DFT results

Calculations on B on Ga's site next to B on Ga's site in wurtzite GaN (P63mc) (in its lowest form at each charge) with r²SCAN (remark: not checked against measurements) yield a lowest principal value of the elastic dipole (positive if it expands the crystal) (charge +1, Fermi level at the valence band top) of -29.8 eV, a middle principal value of the elastic dipole (positive if it expands the crystal) (charge +1, Fermi level at the valence band top) of -25.7 eV and a highest principal value of the elastic dipole (positive if it expands the crystal) (charge +1, Fermi level at the valence band top) of -13.4 eV.

With RPBE on rescaled rev-vdW-DF2 geometries, we obtain for Sb-doped Ru(0001) (one substitutional Sb in the topmost layer) (remark: the same calculation in rev-vdW-DF2 missed its lab check on pure metals) a substitution energy (Sb taken from gaseous SbH3 minus 3/2 H2, Ru returned to solid Ru) of -2.65 eV and a segregation energy (from the like site 4.2 Å deep, negative if this site is favored) of -2.61 eV.

With r2SCAN-D4//ωB97X-D3(BJ), we obtain for gaseous BH(OtBu) (name: (tert-butoxo)hydridoboron) (remark: not checked against measurements) a vertical ionization energy of 7.58 eV, an adiabatic ionization energy of 5.92 eV, an adiabatic electron affinity of -0.13 eV and an anion vertical detachment energy of 0.18 eV.

Calculations on Cu adatom on free-standing 1H-WS2 monolayer with a WS_3 vacancy cut from the upper face, one W removed with three of its S neighbours with rev-vdW-DF2 on r2SCAN+rVV10 geometries (remark: not checked against measurements; leaving the opening costs more) yield a barrier to pass through the sheet from where it lands (from above) of 0.03 eV and a barrier to pass through the sheet from where it lands (from below) of 0.00 eV.

Calculations on the gas-phase dissociative electron attachment e⁻ + TiMeCl → TiCl + CH3⁻ with r2SCAN-D4//ωB97X-D3(BJ) (remark: not checked against measurements) yield a thermochemical threshold energy at 0 K of 2.69 eV.

With rev-vdW-DF2//r2SCAN+rVV10, we obtain for the reaction P (second layer) + Si (top layer) → P (top layer) + Si (second layer) (direct exchange between the top two layers; the two bonded atoms swap places directly, with no adatom or vacancy to help) on clean (001) surface of silicon with 2×1 periodicity (lateral cell area of 2.36 nm²) (remark: not checked against measurements; a bare dimer is flat rather than buckled in some state; a structure isn't fully relaxed) a reaction energy of -0.37 eV.

Calculations on the reaction hfac* + HCOOH* → Hhfac* + HCOO* on Rh(111) (Hhfac: hexafluoroacetylacetone (enol), hfac: hexafluoroacetylacetonate) with r2SCAN+rVV10//rev-vdW-DF2 (remark: not checked against measurements; the slab's lower magnetic state isn't used) yield a reaction energy (each species adsorbed separately) of -0.65 eV.

Calculations on Cu_1 on clean MgO(100) with r2SCAN+rVV10 yield a distance to the nearest O atom (at the easiest hop's saddle) of 2.43 Å, a height above the clean surface's outermost atom (at the easiest hop's saddle) of 1.98 Å, a Bader charge (at the easiest hop's saddle) of -0.13 e and a magnitude of its Hirshfeld spin moment (at the easiest hop's saddle) of 0.71 μB.